Simulation summary

MgZnO2 in space group Pmc2₁ doped to 1.3×10²¹ cm⁻³ with F on the O sublattice (3.12% of sites) (ordered alloy, periodic array of neutral dopants, site beside 2 Mg and 2 Zn, at the undoped r2SCAN lattice, site symmetry m, no spin-orbit coupling) was studied in HSE06 on r2SCAN geometries (remark: this method missed its lab check; another form is close in energy, and other methods may prefer it), where its optical (conductivity) effective mass of electrons in the a direction (undoped host, RBA, same carrier density) equals 0.480 mₑ, its electron optical effective mass along b from the rigid bands of the pristine host at equal carrier density equals 0.496 mₑ and its m_opt,∥c (undoped host, RBA, matched electron concentration) equals 0.488 mₑ.

MgZnO2 in space group Pmc2₁ doped to 2.6×10²¹ cm⁻³ with F on the O sublattice (6.25% of sites) (ordered alloy, periodic array of neutral dopants, site beside 2 Mg and 2 Zn, at the undoped r2SCAN lattice, site symmetry m, no spin-orbit coupling) was studied in TASK on r2SCAN geometries (remark: the same calculation in HSE06 missed its lab check; another form is close in energy, and other methods may prefer it), where its optical (conductivity) effective mass of electrons in the a direction (undoped host, RBA, same carrier density) equals 0.585 mₑ, its electron optical effective mass along b from the rigid bands of the pristine host at equal carrier density equals 0.621 mₑ and its m_opt,∥c (undoped host, RBA, matched electron concentration) equals 0.593 mₑ.